We ran r2SCAN+U on CoInGa₂O₆ (cobalt indium gallium oxide) (C2/c, #15) and found that its electron density-of-states effective mass is 17 m_0, its effective density of states at the conduction band edge at room temperature is 1.7e+21 cm⁻³, its energy separation to the next conduction band of the same spin is 0.00 eV, its effective mass of holes is 3.9 m_0, its effective hole mass for density of states calculations is 6.0 m_0 and its Nv at room temperature is 3.7e+20 cm⁻³.
When TlAuTc₂O₈ (thallium gold technetium oxide) (C2/m, #12) is calculated with r2SCAN+rVV10, the electron density-of-states effective mass is 8.0 m_0, the effective density of states at the conduction band edge at room temperature is 5.6e+20 cm⁻³, the energy offset of the second conduction band from the first is 0.27 eV, the effective mass of holes is 2.3 m_0, the effective hole mass for density of states calculations is 5.9 m_0 and the Nv at room temperature is 3.6e+20 cm⁻³.
We ran r2SCAN+rVV10 on Ga₂Te₂Se (Cc, #9) and found that its electron density-of-states effective mass is 0.50 m_0, its effective density of states at the conduction band edge at room temperature is 8.9e+18 cm⁻³, its energy offset of the second conduction band from the first is 0.19 eV, its effective mass of holes is 0.83 m_0, its effective hole mass for density of states calculations is 1.1 m_0 and its Nv at room temperature is 2.9e+19 cm⁻³.
We ran r2SCAN+rVV10 on FrICl₆ (R3̄m, #166) and found that its electron density-of-states effective mass is 5.0 m_0, its effective density of states at the conduction band edge at room temperature is 2.8e+20 cm⁻³, its energy offset of the second conduction band from the first is 0.00 eV, its effective mass of holes is 1.4 m_0, its effective hole mass for density of states calculations is 2.3 m_0 and its Nv at room temperature is 8.5e+19 cm⁻³.
We ran r2SCAN+U+rVV10 on CsTlCrCl6 (P312) and found that its electron density-of-states effective mass is 1.4 m_0, its effective density of states at the conduction band edge at room temperature is 4e+19 cm⁻³, its energy separation to the next conduction band of the same spin is 1.18 eV, its energy separation to the opposite-spin conduction band minimum is 2.46 eV, its effective mass of holes is 22 m_0 and its effective hole mass for density of states calculations is 13 m_0.
We ran r2SCAN+U on Sr₅FeTi₄O₁₅ (strontium iron titanium oxide) (C2/m, #12) and found that its electron density-of-states effective mass is 6.8 m_0, its effective density of states at the conduction band edge at room temperature is 4.4e+20 cm⁻³, its energy separation to the next conduction band of the same spin is 1.37 eV, its effective mass of holes is 2.5 m_0, its effective hole mass for density of states calculations is 4.1 m_0 and its Nv at room temperature is 2.1e+20 cm⁻³.
When Rb₃Li₂VF₈ (rubidium lithium vanadium fluoride) (P3̄m1, #164) is calculated with r2SCAN+U, the electron density-of-states effective mass is 11 m_0, the effective density of states at the conduction band edge at room temperature is 8.6e+20 cm⁻³, the energy separation to the next conduction band of the same spin is 2.29 eV, the energy separation to the opposite-spin conduction band minimum is 1.25 eV, the effective mass of holes is 29 m_0 and the effective hole mass for density of states calculations is 17 m_0.
When Li₂Pb₃USe₆ (lithium lead uranium selenide) (C2/m, #12) is calculated with r2SCAN+rVV10, the electron density-of-states effective mass is 10 m_0, the effective density of states at the conduction band edge at room temperature is 8.4e+20 cm⁻³, the energy separation to the next conduction band of the same spin is 0.00 eV, the effective mass of holes is 0.69 m_0, the effective hole mass for density of states calculations is 0.61 m_0 and the Nv at room temperature is 1.2e+19 cm⁻³.
We ran r2SCAN+rVV10 on NaCuInBr₆ (sodium copper indium bromide) (C2, #5) and found that its electron density-of-states effective mass is 7.8 m_0, its effective density of states at the conduction band edge at room temperature is 5.5e+20 cm⁻³, its energy separation to the next conduction band of the same spin is 2.05 eV, its effective mass of holes is 6.4 m_0, its effective hole mass for density of states calculations is 5.6 m_0 and its Nv at room temperature is 3.3e+20 cm⁻³.
We ran r2SCAN+rVV10 on SrCaCdP₂ (strontium calcium cadmium phosphide) (Cmc2₁, #36) and found that its electron density-of-states effective mass is 0.57 m_0, its effective density of states at the conduction band edge at room temperature is 1.1e+19 cm⁻³, its energy offset of the second conduction band from the first is 0.65 eV, its effective mass of holes is 0.56 m_0, its effective hole mass for density of states calculations is 0.76 m_0 and its Nv at room temperature is 1.7e+19 cm⁻³.
When Fr₃IrF₆ (francium iridium fluoride) (C2/m, #12) is calculated with r2SCAN, the electron density-of-states effective mass is 0.39 m_0, the effective density of states at the conduction band edge at room temperature is 6.1e+18 cm⁻³, the energy offset of the second conduction band from the first is 0.16 eV, the effective hole mass for density of states calculations is 33 m_0, the Nv at room temperature is 4.7e+21 cm⁻³ and the valence-band separation Ev1 − Ev2 is 0.00 eV.
When C₂₃H₂₂BrN₃O₃ (P1, #1) is calculated with r2SCAN+rVV10, the electron density-of-states effective mass is 21 m_0, the effective density of states at the conduction band edge at room temperature is 2.3e+21 cm⁻³, the energy offset of the second conduction band from the first is 0.55 eV, the effective mass of holes is 17 m_0, the effective hole mass for density of states calculations is 8.4 m_0 and the Nv at room temperature is 6.1e+20 cm⁻³.
When RbCaLaCl6 (P-31c) is calculated with r2SCAN+rVV10, the electron density-of-states effective mass is 44 m_0, the effective density of states at the conduction band edge at room temperature is 7.3e+21 cm⁻³, the energy offset of the second conduction band from the first is 0.00 eV, the effective mass of holes is 8.8 m_0, the effective hole mass for density of states calculations is 17 m_0 and the Nv at room temperature is 1.8e+21 cm⁻³.
We ran r2SCAN on IrF4 (Fdd2) and found that its electron density-of-states effective mass is 8.2 m_0, its effective density of states at the conduction band edge at room temperature is 5.9e+20 cm⁻³, its energy separation to the next conduction band of the same spin is 0.00 eV, its energy separation to the opposite-spin conduction band minimum is 1.67 eV, its effective mass of holes is 8.6 m_0 and its effective hole mass for density of states calculations is 12 m_0.
We ran r2SCAN+U on TiP₃O₉ (Cc, #9) and found that its electron density-of-states effective mass is 4.6 m_0, its effective density of states at the conduction band edge at room temperature is 2.5e+20 cm⁻³, its energy separation to the next conduction band of the same spin is 0.03 eV, its energy separation to the opposite-spin conduction band minimum is 0.66 eV, its effective mass of holes is 27 m_0 and its effective hole mass for density of states calculations is 12 m_0.
When K₂PtI₆ (potassium platinum iodide) (P4/mnc, #128) is calculated with r2SCAN+rVV10, the electron density-of-states effective mass is 1.3 m_0, the effective density of states at the conduction band edge at room temperature is 3.5e+19 cm⁻³, the energy offset of the second conduction band from the first is 0.00 eV, the effective mass of holes is 1.7 m_0, the effective hole mass for density of states calculations is 6.3 m_0 and the Nv at room temperature is 3.9e+20 cm⁻³.